First-principles data

| formula | method | Sc-Br bond length in the transition state (breaking bond) [Å] | d(Al–Br) at the transition state for the incipient bond [Å] | modulus of the imaginary harmonic frequency of the transition structure on a rigid slab [1/cm] | q_Bader(ads) at the TS [e] | change in forward activation energy on including zero-point energy [eV] |
|---|---|---|---|---|---|---|
| elementary step Al(C₂H₅)₂* + ScBr₃* → Al(C₂H₅)₂Br* + ScBr₂* on Al/Sc-terminated Al₃Sc(111) | rev-vdW-DF2 | 3.95 | 2.68 | 28 | -0.24 | -0.03 |